At the r2SCAN on HSE06 geometries level, the Nb-Sr pair (Nb_Zr–Sr_Zr) in m-zirconium dioxide (charge 0, spin 1/2, about C1 symmetry, nucleus: Zr with 7 O at 2.03 to 2.48 Å, 2.04 Å from the atom with the most spin) (remark: this charge is never the stable one; the isotropic part lacks core polarization; in a test radical the isotropic part was over 25% off the all-electron value) shows a b(⁹¹Zr) (axial hf coupling, A∥ = a + 2b) of 0.70 MHz.